Q: What does PBEsol give for Ti3MoSi3Ge (Pmm2) (+1.2% biaxial strain in the (001) plane)?
A: The unit-cell edge length a is 3.541 Å, the cell length b is 4.475 Å, the lattice parameter c is 7.422 Å, the density is 5.597 g/cc, the mean distance to the closest neighbouring atom is 2.551 Å and the shortest Ge–neighbor distance in the first coordination shell is 2.599 Å.

Q: What does HSE06 give for GaSc3N4 (Pmm2) (at 4 GPa)?
A: The calculated bandgap is 2.22 eV.

Task: estimate the SevenNet-l3i5 (machine-learned potential) result for Mn<sub>3</sub>Ge (Pm-3n) (-1% axial strain in the [001] direction).
Answer: volume 12.1 Å³/atom

Task: estimate the PBEsol result for ScNbB<sub>4</sub> (P6/mmm).
Answer: C33 435.8 GPa, C44 254.9 GPa, isotropic Poisson ratio (VRH) 0.127, polycrystalline longitudinal sound velocity 10.38 km/s, polycrystalline transverse sound velocity 6.783 km/s and Debye temperature from elastic constants 1051 K